We ran DFT-LDA on stibnite Sb2S3 in Pnma and found that its maximum phonon frequency at Γ with the non-analytical term correction is 323 1/cm.
When delafossite LaCuO2 in R-3m is calculated with RPBE, the maximum phonon frequency at Γ with the non-analytical term correction is 642 1/cm.
We ran HSE06 hybrid DFT on rutile ZnF2 in P42/mnm and found that its maximum phonon frequency at Γ with the non-analytical term correction is 511 1/cm.
We ran r2SCAN+rVV10 on spinel Co₃O₄ (remark: with HSE06's ε∞) and found that its maximum phonon frequency at Γ with the non-analytical term correction is 718 1/cm.
When Ru₂USi₂ in #139 is calculated with DFT-LDA (remark: the same as without the splitting, since it is a metal in LDA), the maximum phonon frequency at Γ with the non-analytical term correction is 475 1/cm.
When CrSc₃O₆ in #148 is calculated with DFT-LDA, the maximum phonon frequency at Γ with the non-analytical term correction is 724 1/cm.
We ran DFT-LDA on tarapacaite (CrK₂O₄) and found that its maximum phonon frequency at Γ with the non-analytical term correction is 996 1/cm.
We ran RPBE on CdSiP₂ chalcopyrite and found that its maximum phonon frequency at Γ with the non-analytical term correction is 473 1/cm.
When VLaO₄ in #14 is calculated with r2SCAN+D4, the maximum phonon frequency at Γ with the non-analytical term correction is 948 1/cm.
When Be in #194 is calculated with PBEsol, harmonic, on the crystal relaxed again in that (remark: the same as without the splitting, since it has no polar mode), the maximum phonon frequency at Γ with the non-analytical term correction is 698 1/cm.
When stannite-type SnCoCu₂S₄ is calculated with AM05 (remark: the same as without the splitting, since it is a metal in AM05), the maximum phonon frequency at Γ with the non-analytical term correction is 330 1/cm.
We ran vdW-DF3-opt2 on Nb₂CAs MAX phase (remark: the same as without the splitting, since it is a metal in vdW-DF3-opt2) and found that its maximum phonon frequency at Γ with the non-analytical term correction is 615 1/cm.